## Mn₅FeCo₄ (P4/mmm, No. 123)
r²SCAN results
mean atomic volume: 12 Å³ per atom